Compound, Case, Functional, Quadrupole coupling constant CQ(²⁷Al) [MHz], Quadrupole asymmetry parameter, Spin-up minus spin-down electron count in the atom's Voronoi cell [electrons], s-projected spin magnetization within the atom's PAW sphere [electrons], Local p-channel spin population (PAW-sphere projection) [electrons], d-orbital spin population in the atom's PAW sphere [electrons]
2H-AlN, "B_Al-V_N associate, charge 0, spin 1/2, about Cs symmetry, nucleus: Al with 4 N at 1.88 to 1.91 Å, 2.87 Å from the atom with the most spin, mean of 2 alike, the lower in isotropic coupling's size of 2 such", HSE, 2.35, 0.78, 0.014, 0.002, 0.004, 0.002